Relaxed structures from a DFT study of Y on Al's site next to interstitial N in AlN (P63mc)

They can include metastable forms, forms that only their symmetry keeps from distorting, and reference structures, such as a clean host or a free molecule. Many lattices were held, and may come from another functional. Learned potentials proposed many of the starting structures, and made any amorphous part.

A supercell with the defect (35 Al, 37 N and 1 Y atoms, net moment 1 μB), relaxed in r2SCAN:
73
Lattice="-7.7678 -2.6908 -4.9789 7.7678 2.6908 -4.9789 4.6607 -8.0725 4.9789" pbc="T T T"
N 1.56 -0.891 -8.073
N -1.557 -0.923 -8.014
Al 0.02 -1.777 -7.461
N -1.57 -4.468 -5.574
N 1.465 -4.369 -5.58
N 4.721 -4.425 -5.579
N -3.104 -1.82 -5.584
N 0.023 -1.761 -5.591
N 3.096 -1.813 -5.571
N 4.665 0.854 -5.577
N 2.979 -6.471 -5.385
Al -3.129 -3.603 -4.977
Al 3.102 -3.619 -4.996
Al -0.051 -3.52 -4.975
Al -1.548 -0.961 -5.021
Al 1.565 -0.893 -4.971
Al 4.641 -0.946 -4.983
Al 4.795 -6.205 -4.895
Al 1.307 -6.084 -4.892
Al 6.274 1.484 -4.898
N -1.547 -1.203 -3.177
N -4.68 -6.311 -3.068
N 7.801 -6.266 -3.065
N -1.528 -6.245 -3.097
N -3.14 -3.66 -3.081
N 0.018 -3.637 -3.094
N 3.089 -3.595 -3.097
N 6.149 -3.57 -3.081
N 1.547 -0.891 -3.068
N 4.642 -0.906 -3.091
N 7.72 -0.849 -3.089
N 1.532 -6.283 -3.031
N 4.689 -6.268 -3.008
Al -0.019 -7.192 -2.485
Al 3.111 -7.18 -2.482
Al 6.246 -7.183 -2.481
Al -3.062 -7.132 -2.487
Al -4.685 -4.518 -2.487
Al -1.546 -4.481 -2.492
Al 1.561 -4.484 -2.483
Al 4.628 -4.465 -2.48
Al 7.679 -4.458 -2.5
Al -3.119 -1.89 -2.502
Al 0.032 -1.875 -2.487
Al 3.098 -1.806 -2.491
Al 6.195 -1.78 -2.493
Al 9.247 -1.741 -2.486
Al 4.658 0.874 -2.48
N -1.454 -9.838 -0.589
N -0.012 -7.184 -0.606
N 6.257 -7.183 -0.601
N -1.54 -4.475 -0.592
N 1.578 -4.492 -0.613
N 4.643 -4.461 -0.6
N 7.725 -4.474 -0.594
N 0.079 -1.917 -0.601
N 3.101 -1.804 -0.596
N 3.11 -7.182 -0.508
N 11.433 -4.944 -0.414
Al 0.055 -8.958 0.007
Al -1.533 -6.251 0.005
Al 1.506 -6.255 -0.046
Al 4.725 -6.25 -0.035
Al 7.794 -6.275 -0.002
Al 0.038 -3.65 0.008
Al 3.096 -3.589 0.008
Al 6.17 -3.568 -0.001
Al 1.55 -0.881 -0.017
N 4.872 -6.165 1.827
N 1.288 -6.132 1.798
N 7.826 -6.275 1.881
Y 3.062 -7.203 2.418
Al 6.289 -7.156 2.495

A supercell with the defect (35 Al, 37 N and 1 Y atoms, net moment 1 μB), relaxed in HSE06:
73
Lattice="-7.7678 -2.6908 -4.9789 7.7678 2.6908 -4.9789 4.6607 -8.0725 4.9789" pbc="T T T"
N 1.56 -0.891 -8.072
N -1.556 -0.922 -8.014
Al 0.02 -1.777 -7.461
N -1.569 -4.468 -5.574
N 1.465 -4.371 -5.579
N 4.723 -4.424 -5.578
N -3.103 -1.82 -5.583
N 0.023 -1.761 -5.591
N 3.096 -1.815 -5.571
N 4.663 0.853 -5.577
N 2.979 -6.479 -5.386
Al -3.129 -3.603 -4.977
Al 3.102 -3.621 -4.997
Al -0.05 -3.52 -4.975
Al -1.547 -0.961 -5.021
Al 1.566 -0.894 -4.971
Al 4.64 -0.947 -4.983
Al 4.798 -6.204 -4.9
Al 1.304 -6.085 -4.892
Al 6.272 1.483 -4.898
N -1.548 -1.197 -3.174
N -4.68 -6.311 -3.068
N 7.801 -6.266 -3.064
N -1.528 -6.245 -3.097
N -3.14 -3.66 -3.081
N 0.018 -3.637 -3.093
N 3.089 -3.595 -3.097
N 6.15 -3.569 -3.08
N 1.547 -0.891 -3.068
N 4.642 -0.906 -3.091
N 7.72 -0.849 -3.089
N 1.533 -6.283 -3.031
N 4.688 -6.268 -3.01
Al -0.019 -7.191 -2.484
Al 3.111 -7.18 -2.483
Al 6.245 -7.183 -2.482
Al -3.061 -7.131 -2.487
Al -4.685 -4.518 -2.487
Al -1.545 -4.481 -2.492
Al 1.561 -4.485 -2.483
Al 4.628 -4.465 -2.482
Al 7.679 -4.457 -2.501
Al -3.119 -1.891 -2.502
Al 0.031 -1.874 -2.487
Al 3.097 -1.806 -2.491
Al 6.195 -1.78 -2.493
Al 9.247 -1.742 -2.486
Al 4.659 0.874 -2.479
N -1.453 -9.837 -0.588
N -0.011 -7.184 -0.605
N 6.256 -7.184 -0.602
N -1.539 -4.473 -0.591
N 1.578 -4.492 -0.612
N 4.642 -4.461 -0.6
N 7.723 -4.475 -0.594
N 0.078 -1.915 -0.6
N 3.101 -1.804 -0.596
N 3.111 -7.182 -0.506
N 11.426 -4.94 -0.415
Al 0.056 -8.959 0.008
Al 1.506 -6.255 -0.046
Al 4.725 -6.25 -0.035
Al 7.793 -6.276 -0.002
Al -1.533 -6.25 0.005
Al 0.038 -3.649 0.008
Al 3.096 -3.588 0.009
Al 6.169 -3.568 -0.002
Al 1.55 -0.88 -0.018
N 4.869 -6.166 1.828
N 1.294 -6.136 1.801
N 7.827 -6.275 1.881
Y 3.065 -7.202 2.413
Al 6.29 -7.156 2.495

A supercell with the defect (35 Al, 37 N and 1 Y atoms, net moment 1 μB), relaxed in PBEsol:
73
Lattice="-7.7678 -2.6908 -4.9789 7.7678 2.6908 -4.9789 4.6607 -8.0725 4.9789" pbc="T T T"
N 1.561 -0.89 -8.073
N -1.558 -0.919 -8.015
Al 0.021 -1.775 -7.463
N -1.569 -4.468 -5.573
N 1.465 -4.365 -5.577
N 4.723 -4.424 -5.577
N -3.103 -1.82 -5.584
N 0.024 -1.758 -5.592
N 3.096 -1.816 -5.569
N 4.662 0.855 -5.577
N 2.984 -6.468 -5.403
Al -3.129 -3.603 -4.976
Al 3.102 -3.623 -4.996
Al -0.054 -3.516 -4.973
Al -1.547 -0.957 -5.024
Al 1.567 -0.894 -4.969
Al 4.641 -0.947 -4.984
Al 4.805 -6.2 -4.891
Al 1.306 -6.083 -4.894
Al 6.276 1.482 -4.901
N -1.548 -1.199 -3.178
N -4.681 -6.312 -3.066
N 7.8 -6.266 -3.064
N -1.53 -6.246 -3.096
N -3.141 -3.661 -3.08
N 0.017 -3.637 -3.092
N 3.089 -3.594 -3.098
N 6.149 -3.57 -3.079
N 1.548 -0.892 -3.066
N 4.642 -0.906 -3.091
N 7.72 -0.849 -3.087
N 1.533 -6.286 -3.032
N 4.688 -6.268 -3.005
Al -0.022 -7.194 -2.487
Al 3.111 -7.18 -2.483
Al 6.246 -7.184 -2.481
Al -3.066 -7.134 -2.487
Al -4.687 -4.519 -2.485
Al -1.546 -4.48 -2.492
Al 1.561 -4.485 -2.485
Al 4.627 -4.464 -2.479
Al 7.679 -4.46 -2.499
Al -3.12 -1.888 -2.501
Al 0.031 -1.87 -2.484
Al 3.098 -1.807 -2.491
Al 6.196 -1.78 -2.492
Al 9.249 -1.744 -2.483
Al 4.657 0.873 -2.481
N -1.453 -9.836 -0.587
N -0.011 -7.185 -0.606
N 6.256 -7.185 -0.6
N -1.539 -4.472 -0.591
N 1.582 -4.493 -0.614
N 4.641 -4.461 -0.597
N 7.724 -4.477 -0.594
N 0.083 -1.918 -0.599
N 3.1 -1.803 -0.594
N 3.111 -7.182 -0.512
N 11.439 -4.942 -0.431
Al 0.059 -8.957 0.009
Al 1.51 -6.257 -0.049
Al 4.722 -6.253 -0.036
Al 7.792 -6.276 -0.002
Al -1.529 -6.248 0.007
Al 0.041 -3.654 0.01
Al 3.096 -3.587 0.01
Al 6.169 -3.568 -0.001
Al 1.548 -0.879 -0.018
N 4.862 -6.17 1.828
N 1.291 -6.136 1.797
N 7.823 -6.276 1.881
Y 3.061 -7.204 2.421
Al 6.284 -7.159 2.496

A supercell with the defect (35 Al, 37 N and 1 Y atoms, net moment 1 μB), relaxed in RPBE:
73
Lattice="-7.7678 -2.6908 -4.9789 7.7678 2.6908 -4.9789 4.6607 -8.0725 4.9789" pbc="T T T"
N 1.561 -0.89 -8.075
N -1.558 -0.92 -8.012
Al 0.021 -1.774 -7.463
N -1.57 -4.468 -5.574
N 1.463 -4.365 -5.579
N 4.725 -4.421 -5.579
N -3.103 -1.82 -5.583
N 0.025 -1.757 -5.592
N 3.095 -1.817 -5.57
N 4.66 0.855 -5.578
N 2.981 -6.464 -5.386
Al -3.13 -3.603 -4.976
Al 3.103 -3.625 -4.998
Al -0.055 -3.515 -4.974
Al -1.547 -0.956 -5.025
Al 1.567 -0.893 -4.969
Al 4.64 -0.948 -4.985
Al 4.806 -6.199 -4.893
Al 1.298 -6.082 -4.891
Al 6.273 1.476 -4.898
N -1.548 -1.2 -3.178
N -4.681 -6.313 -3.066
N 7.802 -6.265 -3.063
N -1.528 -6.245 -3.097
N -3.141 -3.662 -3.081
N 0.018 -3.638 -3.094
N 3.088 -3.594 -3.099
N 6.148 -3.569 -3.08
N 1.547 -0.891 -3.066
N 4.641 -0.906 -3.091
N 7.719 -0.848 -3.088
N 1.533 -6.287 -3.029
N 4.691 -6.267 -3.004
Al -0.022 -7.194 -2.486
Al 3.113 -7.18 -2.484
Al 6.248 -7.184 -2.481
Al -3.064 -7.133 -2.488
Al -4.687 -4.52 -2.486
Al -1.546 -4.48 -2.492
Al 1.561 -4.485 -2.485
Al 4.626 -4.464 -2.48
Al 7.678 -4.459 -2.5
Al -3.12 -1.89 -2.502
Al 0.033 -1.872 -2.486
Al 3.097 -1.807 -2.492
Al 6.195 -1.78 -2.493
Al 9.247 -1.742 -2.484
Al 4.657 0.872 -2.48
N -1.449 -9.836 -0.588
N -0.011 -7.185 -0.606
N 6.257 -7.185 -0.6
N -1.539 -4.471 -0.592
N 1.582 -4.493 -0.614
N 4.64 -4.461 -0.598
N 7.723 -4.479 -0.595
N 0.084 -1.919 -0.601
N 3.1 -1.803 -0.595
N 3.112 -7.182 -0.513
N 11.44 -4.946 -0.415
Al 1.51 -6.258 -0.051
Al 0.06 -8.957 0.009
Al 4.722 -6.253 -0.038
Al 7.792 -6.277 -0.003
Al -1.528 -6.247 0.006
Al 0.041 -3.654 0.009
Al 3.096 -3.587 0.01
Al 6.169 -3.569 -0.002
Al 1.548 -0.878 -0.019
N 4.865 -6.169 1.828
N 1.29 -6.135 1.797
N 7.825 -6.276 1.88
Y 3.06 -7.204 2.426
Al 6.287 -7.157 2.495
